MnCoLiAu6 (Cm) / PBEsol / ΔE_f: -0.03 eV atom⁻¹
W4Cr9 (#166) / r2SCAN (remark: doubtful: the reference from which the result counts may be unsound) / ΔE_f: 0.28 eV atom⁻¹
YAgCuPb (#216) / WC / ΔE_f: -0.21 eV atom⁻¹
Cu2Ag (C2/m) / TM (remark: doubtful: it includes the strain energy of another functional's geometry) / ΔE_f: 0.08 eV atom⁻¹
MgHfZrAg (#99) / RPA@r2SCAN / ΔE_f: -0.10 eV atom⁻¹
Pb2BO3Br (#150) / MACE-MPA-0 (machine-learned potential) / ΔE_f: -1.80 eV atom⁻¹
CePtGa2 (#63) / MS0 (remark: doubtful: it includes the strain energy of another functional's geometry) / ΔE_f: -0.93 eV atom⁻¹
La5Zn3 (#193) / HSE06 (remark: doubtful: it includes the strain energy of another functional's geometry) / ΔE_f: -0.16 eV atom⁻¹
BaIrGeO6 (#149) / LDA (remark: doubtful: it includes the strain energy of another functional's geometry) / ΔE_f: -1.85 eV atom⁻¹
Zr3Ni3Ge2Si (#189) / r2SCAN / ΔE_f: -0.80 eV atom⁻¹
Ta3PtS4Te4 (#160) / PBEsol / ΔE_f: -0.62 eV atom⁻¹
PbSiP2 (#156) / PBEsol / ΔE_f: 0.06 eV atom⁻¹
Sc2Rh6B (#225) / r2SCAN-L / ΔE_f: -0.75 eV atom⁻¹
BaMgAgGa (#160) / r2SCAN / ΔE_f: -0.30 eV atom⁻¹
AgCu7 (#166) / mBEEF (remark: doubtful: it includes the strain energy of another functional's geometry) / ΔE_f: 0.06 eV atom⁻¹
Mo2Ru3 (#139) / LDA (remark: doubtful: it includes the strain energy of another functional's geometry) / ΔE_f: 0.29 eV atom⁻¹